PBE0-D3(BJ)/SMD//B3LYP-D4 predicts that Si–Ge bond oxidation in Si(GeH3)(SiH3)(OH)-GeH3 (SiGe model cluster) by aqueous HO2⁻ (stepwise oxidative pathway, 1 M etchant, 3 added explicit waters) (remark: this method missed its lab check) has a Gibbs energy of the reactant complex relative to the separated reactants (25 °C) of -17.9 kJ/mol, a Gibbs energy of the first transition state relative to the separated reactants (Si-O forms, 25 °C) of 24.9 kJ/mol, a Gibbs energy of the intermediate relative to the separated reactants (adduct, 25 °C) of 2.9 kJ/mol, a Gibbs energy of the second transition state relative to the separated reactants (Ge-O forms, Si-Ge breaks, O-O breaks and H transfer, 25 °C) of 9.5 kJ/mol and a Gibbs energy of the product complex relative to the separated reactants (25 °C) of -431.4 kJ/mol. hybrid DFT (HSE06) predicts that the point defect N_i in ordered Mg0.75Cd0.25Te [P-43m, #215] (ordered alloy) (remark: a lower state may be missing; spin-orbit coupling matters here, and is left out; the host's gap may be too narrow; this method missed its lab check) has a transition level above valence band (+1/0) of 0.64 eV, a transition level below conduction band (+1/0) of 2.11 eV, a transition level above valence band (0/-1) of 1.30 eV and a transition level below conduction band (0/-1) of 1.45 eV. r2SCAN+rVV10//rev-vdW-DF2 gives the reaction Ti(N(CH3)2)3(Cp)* → Ti(N(CH3)2)3* + (Cp)* on Si-terminated C54-TiSi2(111) precovered with 13.2 H per nm² (1.82 nm² cell) (remark: the same calculation in rev-vdW-DF2 missed its lab check on clean surfaces' barriers; the surface itself rearranges; counts from the reactant's rearranged layer; the top may be too high, as its layer is in a higher form than the reactant's; the search may have missed a lower arrangement of the layer; may include a further rebuilding of the surface; it binds differently on the clean surface) an energy of the transition state less that on the clean surface, both relative to the gas of 0.82 eV. hybrid DFT (HSE06) predicts that the F_O–Zr_Si pair in quartz (silicon dioxide) [P3_221, #154] (charge 0, spin 1/2, about C1 symmetry, nucleus: O with 2 Si at 1.61 to 1.62 Å, 3.68 Å from the atom with the most spin) (remark: this charge is never the stable one) has a net p spin on the atom (in its PAW sphere) of 0.026 electrons. r2SCAN+rVV10//rev-vdW-DF2 predicts that an AlI3 adsorbate on Al-terminated Al3Ti(110) bearing 17.9 Ti atoms nm⁻² (supercell area of 1.4 nm²) (remark: the same calculation in rev-vdW-DF2 missed its lab check on clean surfaces; the surface itself rearranges; the program warned about an electronic state; an adsorbate has partly split; it may split as it lands) has an adsorption energy (negative if bound) of -4.32 eV. RPBE//rev-vdW-DF2 gives the reaction Mo(CH2CHCH2)Cp(CO)2* → Mo(cyclo[CCHCHCHCH])(CH2CHCH2)(CO)2* + H* on Mo(321) precovered with 10.8 H per nm² (1.67 nm² cell) (remark: the barrier may be too high, as the path starts above the reactants' lowest state; the barrier may be too low, as DFT didn't follow the whole path; the clean surface was searched harder than the layer) an energy of the transition state less that on the clean surface, both relative to the gas of 2.44 eV. RPBE//rev-vdW-DF2 predicts that the reaction MoHCp2* → MoCp2* + H* on Si-terminated Mo5Si3(110) has an activation barrier from the adsorbed reactant of 0.62 eV. DFT (PBEsol) gives polar orthorhombic (Pca21) ZrO2 with Sr on 3.12% of the cation sites and Nb on 6.25% of the cation sites (fully relaxed, one Zr29Nb2SrO64 special quasirandom structure (SQS), single-domain, x_1 along the long axis and x_3 along P, with P referenced to fluorite) (remark: not checked against measurements) a piezoelectric constant e33 of -1.57 C/m², a piezoelectric constant e31 of -1.81 C/m², a piezoelectric constant e32 of -1.84 C/m², a piezoelectric constant e15 of -0.25 C/m² and a piezoelectric constant e24 of 0.86 C/m². PBEsol on HSE06 geometries predicts that Ca on Ga's site next to Cl on O's site in beta-Ga2O3 [C2/m] (charge +2, spin 1, on the Ga site with 4 O at a mean 1.84 Å and the O site with 3 Ga at a mean 1.91 Å, about C1 symmetry, nucleus: Ga with 6 O at 1.90 to 2.20 Å, 2.0 Å from the atom with the most spin) (remark: the isotropic part lacks core polarization) has an isotropic ⁶⁹Ga hyperfine coupling a of -25.0 MHz and an axial ⁶⁹Ga hyperfine coupling b (A∥ = a + 2b) of -0.34 MHz. hybrid DFT (HSE06) gives the point defect Ir_Ga in GaAs (gallium(III) arsenide) (spin magnetic moments of 2 and 3 μB in charge states 0 and -1, respectively) (remark: the spin is unsure; such barriers missed their lab check, and real ones can be far lower) a classical capture barrier from the configuration-coordinate curves (electron capture at charge 0) of 0.24 eV, a Marcus capture barrier (electron capture at charge 0) of 0.23 eV and a Marcus capture barrier (hole capture at charge -1) of 0.84 eV. hybrid DFT (HSE06) gives In_i migration in AlAs (aluminum arsenide) (path: the lowest for long-range travel, charge +1) (remark: a rival form or path lies close; not checked against measurements) a lowest principal value of the saddle's elastic dipole less the ground state's orientation average (positive if it expands the crystal) of -4.2 eV, a middle principal value of the saddle's elastic dipole less the ground state's orientation average (positive if it expands the crystal) of -3.0 eV and a highest principal value of the saddle's elastic dipole less the ground state's orientation average (positive if it expands the crystal) of 4.8 eV. r2SCAN+rVV10 gives Be/Hf co-doped rocksalt GaN with 12.5% Be and 12.5% Hf on the cation sites (σ = 0, single SQS configuration, Ga36Be6Hf6N48) (remark: not checked against measurements) a lattice constant a of 4.263 Å. harmonic transition-state theory on r2SCAN+rVV10//rev-vdW-DF2 gives the reaction AlH2(Cp)* → AlH2* + (Cp)* on Al-terminated Ni2Al3(10-11) (remark: the same calculation in rev-vdW-DF2 missed its lab check on barriers; an adsorbate's ring lies on the surface, and has nearly left its metal; an earlier saddle may be higher; no saddle was found on the path) a log10 of the forward rate constant in s⁻¹ (200 °C) of 10.9, a log10 of the forward rate constant in s⁻¹ (300 °C) of 11.7 and a log10 of the forward rate constant in s⁻¹ (400 °C) of 12.3. r2SCAN+rVV10 gives the etch reaction HfF4(s) + 3 Hdmae(g) → HfF(dmae)3(g) + 3 HF(g) (dmae = 2-dimethylaminoethoxide) of HfF4 (bulk) [C2/c] an overall reaction energy per atom removed of 2.56 eV. TASK on r2SCAN geometries gives InAs (F-43m) with Hg on 6.25% of the In sites (1.1×10²¹ cm⁻³) (periodic array of neutral dopants, at the undoped r2SCAN+rVV10 lattice, no spin-orbit coupling) (remark: not checked against measurements) a computed band gap of the undoped host of 0.654 eV. r2SCAN+rVV10 predicts that H-covered buckled-dimer Si0.5Ge0.5(100)-p(2×2) (3.3 H per nm², starting from the bare surface) (1.23 nm² supercell) (remark: one random arrangement of the alloy) has a mean Bader charge before the modification (surface Ge bonded to 1 H of the added atoms) of 0.00 e, a mean Bader charge after the modification (surface Ge bonded to 1 H of the added atoms) of 0.12 e, a mean length of the intact back bonds to Ge, Si before the modification (surface Ge bonded to 1 H of the added atoms) of 2.477 Å and a mean length of the intact back bonds to Ge, Si after the modification (surface Ge bonded to 1 H of the added atoms) of 2.430 Å.